Crystal; Symmetry; Functional; Result
hexagonal SnCdSeTe; P6₃mc; r²SCAN+rVV10; hole mass (harmonic mean over directions) 0.299 m_e
triclinic LaY₃Ag₄Te₈; P1; HISS; "hole mass (harmonic mean over directions) 0.415 m_e; energy of mixing from YAgTe2 and LaAgTe2 in the P212121 structure 3.521 meV/atom"
orthorhombic Ca₄SeTe₃; Cmmm; r2SCAN; hole mass (harmonic mean over directions) 0.392 m_e
tetragonal Na₄GaBr₅; I4/m; rev-vdW-DF2; hole mass (harmonic mean over directions) 0.640 m_e